Calculated properties

HSE06 gives the N$_{S}$ defect in HK$_2$S$_4$SbZn (P$\bar{1}$, No. 2) (2i Wyckoff site with reduced coordinates (0.01, 0.8, 0.29)) a (0/1−) acceptor level above the valence band of 1.34 eV and a (0/1−) acceptor level below the conduction band of 2.35 eV.
r2SCAN+rVV10 with HSE06 band edges gives the Li$_{Cd}$ defect in ordered Mg$_{0.25}$Cd$_{0.5}$Zn$_{0.25}$Te (I$\bar{4}$, No. 82) (Wyckoff site 2c, atomic coordinates 0, 0.5, 0.25) a (0/1−) acceptor level above the valence band of 0.10 eV and a (0/1−) acceptor level below the conduction band of 2.04 eV.
HSE06 gives C on N's site in InGa3N4 (Cm) (site 2a at 0.69 0 0.69) (remark: further charges may be stable) a (0/1−) acceptor level above the valence band of 0.58 eV and a (0/1−) acceptor level below the conduction band of 1.60 eV.
r²SCAN predicts that a nearest-neighbor F$_{O}$–V$_{Hf}$ pair in hafnon (hafnium silicate) (remark: F_O–v_Hf(-5) has rearranged away from the named sites; the host may rearrange around F_O–v_Hf(-5); F_O–v_Hf(-5) may not be converged) has a (3−/5−) transition level above the valence band of 6.09 eV.